Simulation summary

MoRu₆ (C2/m); r2SCAN+SOC; computed VBM–CBM gap 0.00 eV
HfZr3W4Ag4 (I4mm); PET-OMat-S (machine-learned potential); bulk modulus K 137 GPa